First-principles data

SrNi3Ga2 (space group Cmmm), spin-orbit: if heavy
functional: r2SCAN with the coupling to phonons
Sommerfeld coefficient γ in r2SCAN, with any correction for spin-orbit coupling: 13.52 mJ/(mol K²)

Sr2CdAs2 (space group Cmc21), (130) surface
functional: r2SCAN
ionization potential: 3.5 eV